Calculated properties

According to r²SCAN+rVV10, Bi₂₄RhS₄₈Sb₇ in P1, #1 has a theoretical electronic band gap of 1.18 eV.

At the r2SCAN meta-GGA level, Ag₂B₂S₃Te in C2, #5 shows a net magnetization of 0.00 μ_B/atom.

At the r²SCAN+rVV10 level, Li₂PtSb in F4̄3m, #216 shows a bulk modulus B_0 of 92 GPa.

At the r²SCAN+D4 level, AsSi in P3̄m1, #164 shows a net magnetization of 0.00 μ_B/atom.